Relaxed structures from a DFT study of Re on Al's site at the 1/2⟨110⟩ 60° dislocation in Al (Fm-3m)

They can include metastable forms and reference structures, such as a clean host or a free molecule. Learned potentials proposed many of the starting structures, and made any amorphous part.

The defect in the dipole's cell (Al629Re), relaxed in PBEsol with the first 423 atoms held:
630
Lattice="43.3893 0 -0.7098 1.2841 27.7781 0.7352 0 0 8.5178" pbc="T T T"
Al 25.912 0.876 -0.267
Al 20.826 1.059 -0.305
Al 42.283 10.453 -0.291
Al 39.009 12.646 -0.262
Al 30.989 0.85 -0.162
Al 27.617 3.15 -0.191
Al 22.583 3.271 -0.233
Al 24.313 5.518 -0.17
Al 40.767 8.048 -0.192
Al 37.442 10.248 -0.186
Al 36.067 0.99 -0.058
Al 32.639 3.179 -0.118
Al 37.671 3.33 -0.068
Al 29.294 5.449 -0.14
Al 34.268 5.519 -0.109
Al 39.254 5.678 -0.104
Al 35.867 7.873 -0.133
Al 41.154 1.187 -0.003
Al 42.734 3.523 -0.03
Al 2.209 8.272 0.344
Al 3.698 10.674 0.251
Al 0.896 5.864 0.652
Al 35.736 26.431 0.666
Al 2.873 1.386 0.794
Al 4.491 3.717 0.83
Al 39.265 24.295 0.781
Al 44.328 24.488 0.819
Al 40.845 26.63 0.753
Al 41.233 19.77 0.943
Al 42.745 22.14 0.854
Al 8.019 1.49 0.991
Al 42.991 15.171 1.014
Al 39.718 17.365 1.043
Al 23.372 0.953 1.127
Al 18.273 1.177 1.109
Al 13.153 1.408 1.09
Al 9.747 3.768 1.118
Al 6.125 5.994 1.135
Al 41.42 12.756 1.096
Al 28.449 0.841 1.194
Al 25.104 3.194 1.203
Al 20.053 3.373 1.179
Al 14.944 3.61 1.175
Al 21.814 5.596 1.242
Al 43.195 8.152 1.166
Al 39.868 10.345 1.187
Al 33.527 0.907 1.316
Al 30.129 3.143 1.265
Al 35.153 3.246 1.332
Al 26.805 5.466 1.262
Al 31.78 5.468 1.298
Al 36.758 5.592 1.316
Al 16.768 5.804 1.251
Al 41.759 5.77 1.322
Al 11.492 6.012 1.274
Al 18.676 8.045 1.302
Al 38.322 7.954 1.264
Al 13.914 8.303 1.338
Al 38.609 1.086 1.392
Al 40.196 3.424 1.367
Al 9.278 8.399 1.398
Al 15.6 10.571 1.396
Al 10.841 10.766 1.463
Al 12.485 13.056 1.479
Al 14.131 15.335 1.505
Al 9.285 15.421 1.545
Al 15.8 17.611 1.541
Al 2.543 26.828 1.519
Al 4.59 8.361 1.597
Al 6.091 10.733 1.584
Al 7.673 13.087 1.55
Al 4.438 15.35 1.617
Al 1.169 17.57 1.647
Al 6.042 17.709 1.586
Al 10.927 17.733 1.557
Al 2.744 19.945 1.594
Al 12.593 20.028 1.586
Al 7.667 20.05 1.58
Al 4.342 22.299 1.57
Al 14.298 22.302 1.631
Al 9.317 22.37 1.6
Al 5.97 24.639 1.578
Al 7.621 26.969 1.622
Al 2.851 12.971 1.67
Al 16.026 24.549 1.694
Al 10.992 24.67 1.651
Al 12.698 26.944 1.728
Al 1.298 10.569 1.763
Al 17.784 26.762 1.766
Al 1.9 3.621 2.147
Al 38.295 26.529 2.14
Al 0.314 1.288 2.159
Al 3.465 5.945 2.217
Al 36.709 24.197 2.152
Al 41.802 24.394 2.223
Al 43.389 26.731 2.198
Al 5.437 1.463 2.298
Al 43.678 19.864 2.326
Al 40.24 22.048 2.268
Al 7.12 3.751 2.441
Al 43.83 12.869 2.449
Al 42.132 17.473 2.403
Al 20.826 1.059 2.534
Al 15.714 1.298 2.523
Al 10.59 1.477 2.476
Al 42.283 10.453 2.548
Al 40.58 15.061 2.495
Al 25.912 0.876 2.572
Al 27.617 3.15 2.649
Al 22.583 3.271 2.606
Al 17.508 3.488 2.596
Al 12.357 3.721 2.583
Al 40.767 8.048 2.648
Al 39.009 12.646 2.577
Al 30.989 0.85 2.677
Al 32.639 3.179 2.722
Al 29.294 5.449 2.7
Al 24.312 5.518 2.669
Al 34.268 5.519 2.73
Al 19.304 5.694 2.663
Al 39.254 5.678 2.736
Al 14.176 5.92 2.684
Al 8.78 6.023 2.666
Al 35.867 7.873 2.706
Al 16.274 8.166 2.736
Al 37.442 10.248 2.653
Al 36.067 0.99 2.781
Al 41.154 1.187 2.837
Al 37.671 3.33 2.771
Al 42.734 3.523 2.809
Al 11.592 8.408 2.785
Al 17.988 10.436 2.791
Al 13.221 10.698 2.846
Al 6.946 8.365 2.88
Al 8.466 10.761 2.934
Al 14.886 12.964 2.875
Al 10.078 13.096 2.929
Al 16.541 15.235 2.907
Al 11.711 15.399 2.942
Al 5.264 13.044 3.023
Al 6.861 15.402 2.995
Al 3.602 17.651 3.031
Al 8.484 17.739 2.988
Al 13.367 17.689 2.969
Al 5.204 20.01 3.003
Al 15.051 19.967 3.008
Al 10.131 20.057 3.002
Al 1.852 22.226 2.984
Al 6.83 22.35 3.002
Al 11.806 22.353 3.037
Al 3.457 24.572 2.968
Al 8.481 24.676 3.034
Al 5.082 26.911 2.983
Al 3.698 10.674 3.091
Al 2.017 15.271 3.087
Al 16.796 22.224 3.058
Al 18.557 24.448 3.121
Al 13.506 24.626 3.097
Al 10.161 26.978 3.105
Al 2.209 8.272 3.184
Al 20.337 26.644 3.191
Al 15.237 26.868 3.173
Al 0.896 5.864 3.491
Al 35.736 26.431 3.505
Al 2.873 1.386 3.633
Al 39.265 24.295 3.62
Al 40.845 26.63 3.592
Al 4.491 3.717 3.669
Al 42.745 22.14 3.694
Al 44.328 24.488 3.658
Al 8.019 1.49 3.83
Al 41.233 19.77 3.782
Al 18.273 1.177 3.948
Al 13.153 1.408 3.929
Al 41.42 12.756 3.935
Al 42.991 15.171 3.853
Al 39.718 17.365 3.882
Al 28.449 0.841 4.033
Al 23.372 0.953 3.966
Al 25.104 3.194 4.042
Al 20.053 3.373 4.018
Al 14.944 3.61 4.014
Al 9.747 3.768 3.958
Al 6.125 5.994 3.974
Al 43.195 8.152 4.005
Al 39.868 10.345 4.027
Al 30.129 3.143 4.105
Al 26.805 5.466 4.102
Al 31.78 5.468 4.137
Al 21.814 5.596 4.082
Al 16.768 5.804 4.09
Al 11.492 6.012 4.114
Al 18.676 8.045 4.142
Al 38.322 7.954 4.104
Al 33.527 0.907 4.155
Al 38.609 1.086 4.231
Al 35.153 3.246 4.171
Al 40.196 3.424 4.206
Al 36.758 5.592 4.155
Al 41.759 5.77 4.161
Al 13.914 8.303 4.177
Al 9.278 8.399 4.238
Al 15.6 10.571 4.235
Al 10.841 10.766 4.302
Al 12.485 13.056 4.318
Al 14.131 15.335 4.344
Al 4.59 8.361 4.436
Al 6.091 10.733 4.423
Al 7.673 13.087 4.389
Al 9.285 15.421 4.384
Al 15.8 17.611 4.38
Al 6.042 17.709 4.425
Al 10.927 17.733 4.397
Al 2.744 19.945 4.433
Al 12.593 20.028 4.425
Al 7.667 20.05 4.419
Al 4.342 22.299 4.409
Al 9.317 22.37 4.44
Al 5.97 24.639 4.417
Al 2.543 26.828 4.358
Al 2.851 12.971 4.509
Al 4.438 15.35 4.456
Al 1.169 17.57 4.487
Al 14.298 22.302 4.47
Al 16.026 24.549 4.533
Al 10.992 24.67 4.49
Al 7.621 26.969 4.461
Al 1.298 10.569 4.602
Al 17.784 26.762 4.605
Al 12.698 26.944 4.567
Al 0.314 1.288 4.998
Al 1.9 3.621 4.986
Al 36.709 24.197 4.991
Al 38.295 26.529 4.98
Al 43.389 26.731 5.037
Al 5.437 1.463 5.137
Al 3.465 5.945 5.056
Al 40.24 22.048 5.107
Al 41.802 24.394 5.062
Al 42.132 17.473 5.243
Al 43.678 19.864 5.165
Al 10.59 1.477 5.316
Al 7.12 3.751 5.281
Al 43.83 12.869 5.289
Al 40.58 15.061 5.334
Al 25.912 0.876 5.411
Al 20.826 1.059 5.374
Al 15.714 1.298 5.362
Al 22.583 3.271 5.445
Al 17.508 3.488 5.436
Al 12.357 3.721 5.422
Al 42.283 10.453 5.387
Al 39.009 12.646 5.417
Al 30.989 0.85 5.516
Al 27.617 3.15 5.488
Al 29.294 5.449 5.539
Al 24.312 5.518 5.508
Al 19.304 5.694 5.502
Al 14.176 5.92 5.523
Al 8.78 6.023 5.506
Al 35.867 7.873 5.545
Al 40.767 8.048 5.487
Al 37.442 10.248 5.493
Al 36.067 0.99 5.62
Al 32.639 3.179 5.561
Al 37.671 3.33 5.61
Al 42.734 3.523 5.648
Al 34.268 5.519 5.57
Al 39.254 5.678 5.575
Al 16.274 8.166 5.576
Al 11.592 8.408 5.624
Al 17.988 10.436 5.63
Al 41.154 1.187 5.676
Al 6.946 8.365 5.72
Al 13.221 10.698 5.685
Al 14.886 12.964 5.714
Al 16.541 15.235 5.746
Al 8.466 10.761 5.773
Al 10.078 13.096 5.768
Al 6.861 15.402 5.835
Al 11.711 15.399 5.781
Al 8.484 17.739 5.827
Al 13.367 17.689 5.809
Al 5.204 20.01 5.842
Al 15.051 19.967 5.847
Al 10.131 20.057 5.841
Al 1.852 22.226 5.823
Al 6.83 22.35 5.841
Al 3.457 24.572 5.807
Al 5.082 26.911 5.823
Al 3.698 10.674 5.93
Al 5.264 13.044 5.863
Al 2.017 15.271 5.926
Al 3.602 17.651 5.871
Al 16.796 22.224 5.897
Al 11.806 22.353 5.877
Al 13.506 24.626 5.936
Al 8.481 24.676 5.873
Al 10.161 26.978 5.945
Al 2.209 8.272 6.023
Al 18.557 24.448 5.96
Al 20.337 26.644 6.031
Al 15.237 26.868 6.012
Al 0.896 5.864 6.33
Al 35.736 26.431 6.344
Al 40.845 26.63 6.432
Al 2.873 1.386 6.472
Al 4.491 3.717 6.508
Al 42.745 22.14 6.533
Al 39.265 24.295 6.459
Al 44.328 24.488 6.497
Al 41.233 19.77 6.622
Al 8.019 1.49 6.669
Al 42.991 15.171 6.692
Al 39.718 17.365 6.722
Al 23.372 0.953 6.806
Al 18.273 1.177 6.787
Al 13.153 1.408 6.769
Al 9.747 3.768 6.797
Al 6.125 5.994 6.814
Al 43.195 8.152 6.845
Al 41.42 12.756 6.775
Al 28.449 0.841 6.873
Al 30.129 3.143 6.944
Al 25.104 3.194 6.882
Al 20.053 3.373 6.858
Al 14.944 3.61 6.853
Al 26.805 5.466 6.941
Al 21.814 5.596 6.921
Al 16.768 5.804 6.929
Al 38.322 7.954 6.943
Al 39.868 10.345 6.866
Al 33.527 0.907 6.995
Al 35.153 3.246 7.01
Al 40.196 3.424 7.046
Al 31.78 5.468 6.976
Al 36.758 5.592 6.995
Al 41.759 5.77 7
Al 11.493 6.012 6.953
Al 18.676 8.045 6.981
Al 13.914 8.303 7.016
Al 38.609 1.086 7.071
Al 9.278 8.399 7.077
Al 15.6 10.571 7.074
Al 10.841 10.766 7.142
Al 7.673 13.087 7.228
Al 12.485 13.056 7.157
Al 14.131 15.335 7.183
Al 9.285 15.421 7.223
Al 15.8 17.611 7.219
Al 10.927 17.733 7.236
Al 4.342 22.299 7.248
Al 2.543 26.828 7.197
Al 4.59 8.361 7.275
Al 6.091 10.733 7.262
Al 2.851 12.971 7.348
Al 4.438 15.35 7.295
Al 1.169 17.57 7.326
Al 6.042 17.709 7.265
Al 2.744 19.945 7.273
Al 12.593 20.028 7.264
Al 7.667 20.05 7.258
Al 14.298 22.302 7.31
Al 9.317 22.37 7.279
Al 5.97 24.639 7.256
Al 10.992 24.67 7.33
Al 7.621 26.969 7.301
Al 1.298 10.569 7.442
Al 16.026 24.549 7.372
Al 17.784 26.762 7.445
Al 12.698 26.944 7.406
Al 0.314 1.288 7.838
Al 1.9 3.621 7.826
Al 36.709 24.197 7.831
Al 38.295 26.529 7.819
Al 3.465 5.945 7.895
Al 40.24 22.048 7.947
Al 41.802 24.394 7.901
Al 43.389 26.731 7.876
Al 5.437 1.463 7.977
Al 43.678 19.864 8.005
Al 7.12 3.751 8.12
Al 43.83 12.869 8.128
Al 42.132 17.473 8.082
Al 15.714 1.298 8.202
Al 10.59 1.477 8.155
Al 40.58 15.061 8.174
Al 17.508 3.488 8.275
Al 12.357 3.721 8.262
Al 19.304 5.694 8.341
Al 8.78 6.023 8.345
Al 14.176 5.92 8.362
Al 16.274 8.166 8.415
Al 11.592 8.408 8.464
Al 17.988 10.436 8.47
Al 13.221 10.698 8.524
Al 6.946 8.365 8.559
Al 8.466 10.761 8.613
Al 14.886 12.964 8.553
Al 10.078 13.096 8.607
Al 16.541 15.235 8.586
Al 11.711 15.399 8.621
Al 13.367 17.689 8.648
Al 3.457 24.572 8.647
Al 5.264 13.044 8.702
Al 6.861 15.402 8.674
Al 3.602 17.651 8.71
Al 8.484 17.739 8.667
Al 5.204 20.01 8.681
Al 15.051 19.967 8.687
Al 10.131 20.057 8.68
Al 1.852 22.226 8.663
Al 16.796 22.224 8.737
Al 6.83 22.35 8.681
Al 11.806 22.353 8.716
Al 8.481 24.676 8.713
Al 5.082 26.911 8.662
Al 2.017 15.271 8.766
Al 18.557 24.448 8.8
Al 13.506 24.626 8.776
Al 10.161 26.978 8.784
Al 20.337 26.644 8.87
Al 15.237 26.868 8.852
Al 34.188 12.455 -0.156
Al 26.023 7.795 -0.126
Al 30.943 7.767 -0.119
Al 21.112 7.945 -0.125
Al 27.688 10.118 -0.097
Al 32.568 10.108 -0.124
Al 22.82 10.223 -0.078
Al 29.331 12.434 -0.084
Al 30.993 14.687 -0.095
Al 24.493 12.502 -0.045
Al 26.174 14.839 -0.023
Al 29.332 19.326 0.05
Al 27.066 21.743 0.186
Al 32.453 21.807 0.342
Al 28.832 24.023 0.34
Al 23.659 24.22 0.281
Al 25.459 26.41 0.373
Al 30.578 26.319 0.477
Al 34.112 24.093 0.641
Al 37.711 21.954 0.81
Al 38.172 14.95 1.141
Al 36.391 19.549 1.112
Al 36.598 12.546 1.214
Al 34.905 17.143 1.211
Al 28.478 7.765 1.294
Al 33.406 7.807 1.298
Al 23.564 7.861 1.291
Al 25.256 10.142 1.329
Al 30.123 10.085 1.309
Al 35.009 10.163 1.27
Al 31.765 12.404 1.307
Al 28.533 14.779 1.332
Al 33.367 14.755 1.281
Al 30.118 17.029 1.331
Al 20.395 10.324 1.353
Al 26.911 12.471 1.353
Al 22.077 12.602 1.39
Al 17.28 12.839 1.432
Al 23.763 14.879 1.419
Al 25.452 17.122 1.396
Al 31.642 19.422 1.412
Al 18.946 15.115 1.465
Al 20.642 17.389 1.506
Al 27.05 19.325 1.454
Al 22.345 19.672 1.568
Al 17.505 19.879 1.587
Al 29.795 21.78 1.62
Al 24.395 21.92 1.629
Al 19.3 22.126 1.639
Al 26.251 24.088 1.715
Al 21.098 24.337 1.704
Al 28.017 26.342 1.823
Al 22.898 26.526 1.778
Al 31.47 24.055 1.872
Al 33.164 26.35 2.007
Al 35.14 21.869 2.095
Al 38.802 19.666 2.421
Al 37.312 17.25 2.536
Al 35.762 14.848 2.635
Al 26.018 7.793 2.715
Al 30.941 7.773 2.72
Al 21.111 7.943 2.714
Al 27.686 10.091 2.737
Al 32.565 10.107 2.718
Al 29.328 12.406 2.75
Al 34.178 12.461 2.684
Al 30.918 14.74 2.742
Al 32.506 17.071 2.713
Al 34.011 19.447 2.695
Al 22.815 10.214 2.757
Al 24.48 12.482 2.792
Al 19.674 12.714 2.832
Al 26.12 14.744 2.835
Al 27.788 17.033 2.752
Al 21.341 14.992 2.862
Al 23.039 17.266 2.899
Al 18.228 17.508 2.946
Al 29.345 19.443 2.914
Al 24.751 19.503 2.937
Al 19.946 19.774 3
Al 27.068 21.769 3.03
Al 21.833 22.021 3.049
Al 23.665 24.214 3.127
Al 32.485 21.822 3.18
Al 28.838 24.043 3.179
Al 25.46 26.409 3.212
Al 30.583 26.321 3.314
Al 34.117 24.099 3.481
Al 37.709 21.954 3.65
Al 38.173 14.95 3.982
Al 34.906 17.14 4.049
Al 36.395 19.548 3.953
Al 28.479 7.769 4.138
Al 33.406 7.807 4.137
Al 23.561 7.856 4.131
Al 35.008 10.165 4.108
Al 31.75 12.423 4.144
Al 36.595 12.546 4.052
Al 33.339 14.767 4.115
Al 25.248 10.135 4.17
Al 30.124 10.089 4.15
Al 20.393 10.319 4.193
Al 26.906 12.412 4.197
Al 22.073 12.593 4.234
Al 28.515 14.754 4.215
Al 30.101 17.075 4.213
Al 31.683 19.442 4.248
Al 17.284 12.841 4.272
Al 23.721 14.857 4.26
Al 18.948 15.118 4.307
Al 25.441 17.098 4.274
Al 20.644 17.391 4.345
Al 27.05 19.341 4.336
Al 22.37 19.665 4.402
Al 17.504 19.88 4.425
Al 29.818 21.805 4.463
Al 24.417 21.889 4.459
Al 19.302 22.126 4.478
Al 21.1 24.337 4.542
Al 26.25 24.083 4.559
Al 22.895 26.528 4.617
Al 31.488 24.061 4.713
Al 28.017 26.335 4.664
Al 33.17 26.355 4.848
Al 35.141 21.873 4.937
Al 38.802 19.665 5.263
Al 37.311 17.249 5.376
Al 34.176 12.463 5.522
Al 35.761 14.848 5.467
Al 32.51 17.07 5.548
Al 34.021 19.451 5.542
Al 26.019 7.792 5.553
Al 30.94 7.771 5.56
Al 21.111 7.944 5.554
Al 27.686 10.087 5.586
Al 32.566 10.107 5.552
Al 22.815 10.215 5.602
Al 29.33 12.403 5.595
Al 24.479 12.481 5.635
Al 26.119 14.742 5.636
Al 30.913 14.749 5.604
Al 19.675 12.715 5.673
Al 21.344 14.994 5.711
Al 27.769 17.048 5.745
Al 23.04 17.266 5.742
Al 29.349 19.439 5.701
Al 18.227 17.508 5.786
Al 24.742 19.513 5.816
Al 19.947 19.773 5.832
Al 27.075 21.764 5.874
Al 21.827 22.026 5.887
Al 32.465 21.804 6.025
Al 28.847 24.034 6.024
Al 23.664 24.217 5.956
Al 25.46 26.408 6.054
Al 30.585 26.322 6.155
Al 34.11 24.095 6.321
Al 37.711 21.955 6.491
Al 38.171 14.951 6.819
Al 36.399 19.547 6.796
Al 35.008 10.163 6.947
Al 36.597 12.546 6.891
Al 33.363 14.759 6.948
Al 34.909 17.142 6.889
Al 28.478 7.763 6.979
Al 33.406 7.807 6.976
Al 23.566 7.86 6.971
Al 25.257 10.14 7.012
Al 30.123 10.081 6.993
Al 20.397 10.323 7.034
Al 31.763 12.405 6.979
Al 26.912 12.467 7.041
Al 22.078 12.602 7.076
Al 17.28 12.839 7.111
Al 28.531 14.784 7.092
Al 23.763 14.879 7.102
Al 18.947 15.116 7.149
Al 30.108 17.046 7.085
Al 31.648 19.417 7.09
Al 25.442 17.133 7.16
Al 20.643 17.389 7.186
Al 27.042 19.336 7.219
Al 22.343 19.677 7.238
Al 17.505 19.879 7.264
Al 29.77 21.75 7.321
Al 24.391 21.926 7.291
Al 19.3 22.127 7.316
Al 26.258 24.08 7.397
Al 21.096 24.34 7.381
Al 31.461 24.046 7.546
Al 28.019 26.338 7.505
Al 22.896 26.526 7.456
Al 33.16 26.345 7.687
Al 35.127 21.864 7.775
Al 38.805 19.667 8.103
Al 37.313 17.25 8.215
Al 35.763 14.846 8.309
Al 32.507 17.051 8.391
Al 33.996 19.441 8.376
Al 19.676 12.719 8.511
Al 21.363 15.001 8.546
Re 27.795 17.044 8.499
Al 23.05 17.284 8.58
Al 18.225 17.508 8.626
Al 24.687 19.586 8.644
Al 19.943 19.776 8.676
Al 21.818 22.03 8.728
